Computed values

* EuFe2Si2 (I4/mmm): r2SCAN (remark: doubtful: it relaxed to a cell whose proportions differ from the given one's by over 8%) compression modulus 100 GPa
* ZrCuGa (F-43m, #216): PBEsol compression modulus 125 GPa
* La$_6$IrSn$_2$ (P-62m, #189): PET-OMat-S (machine-learned potential) compression modulus 48 GPa
* Ca4HfNb3N8 (R-3m): PBEsol compression modulus 200 GPa
* MnPd$_3$Al$_4$ (P4/mmm, #123): r2SCAN (remark: doubtful) compression modulus 142 GPa
* TlTaF$_6$ (R-3m, #166): PBEsol compression modulus 18 GPa
* TiMnPtAl (F-43m, #216): PBEsol compression modulus 211 GPa
* La$_5$P$_4$Sb (C2/m, #12): PBEsol compression modulus 72 GPa
* GaAl$_4$As$_3$Sb$_2$ (I-4m2, #119): PBEsol compression modulus 63 GPa
* Ru$_5$Ni$_3$Ir$_3$Co (Imm2, #44): PET-OMat-S (machine-learned potential) compression modulus 258 GPa
* Ag$_3$PSe$_4$ (Pmn2$_1$, #31): PET-MAD-S 1.6 (machine-learned potential) compression modulus 41 GPa
* TaMo$_2$ (P4/mmm, #123): SevenNet-0 (machine-learned potential) compression modulus 226 GPa
* IrPb$_4$ (P4/nbm, #125): PET-MAD-S 1.6 (machine-learned potential) compression modulus 46 GPa
* NbCoSi (P-62m, #189): MACE-MPA-0 (machine-learned potential) compression modulus 220 GPa
* Al2Ga6TeS5Se2 (Cm): PET-OMAD-S+D3(BJ) (machine-learned potential) compression modulus 38 GPa
* PdPtSi$_4$ (Fdd2, #43): MACE-MPA-0 (machine-learned potential) compression modulus 158 GPa
* InAuZrTe$_3$ (P2$_1$/m, #11): SevenNet-l3i5 (machine-learned potential) (remark: doubtful: it relaxed to a cell whose proportions differ from the given one's by over 8%) compression modulus 23 GPa
* In6Al7 (R-3m): PBEsol compression modulus 56 GPa
* BeCdSn$_2$P$_4$ (I-4, #82): r2SCAN compression modulus 72 GPa
* half-Heusler TiIrAs: SevenNet-l3i5+D3(BJ) (machine-learned potential) compression modulus 167 GPa
* Mo2SSeTe2 (Cm): rVV10 compression modulus 46 GPa
* Zr$_4$SeS$_3$ (C2, #5): SevenNet-0+D3(BJ) (machine-learned potential) compression modulus 137 GPa
* NbW$_3$Mo$_8$ (Cmmm, #65): HSE06 compression modulus 289 GPa
* Mo$_2$S$_3$Te (P2/m, #10): PET-OMat-S+D3(BJ) (machine-learned potential) compression modulus 56 GPa
* RuZn3Cd3 (C2/m): PET-OMat-S (machine-learned potential) compression modulus 88 GPa
* BaCaAs$_2$ (P-6m2, #187): PET-OMAD-S (machine-learned potential) compression modulus 40 GPa
* InGa$_4$As$_2$Sb$_3$ (R3m, #160): PBEsol compression modulus 55 GPa
* Ba$_2$SO$_5$ (C2, #5): MACE-MPA-0 (machine-learned potential) (remark: doubtful: the cell is unstable against strain in DFT) compression modulus 52 GPa
* CoPtNi$_2$Si$_5$ (P3m1, #156): MACE-MPA-0 (machine-learned potential) compression modulus 161 GPa
* Sr$_2$Ca$_2$SiGe$_3$N$_4$ (Pm, #6): PET-OMat-S (machine-learned potential) compression modulus 72 GPa
* ScCuS2 (P3m1): r2SCAN compression modulus 91 GPa
* Cs$_3$RbTeSSe$_4$ (Cm, #8): MACE-MPA-0 (machine-learned potential) compression modulus 11 GPa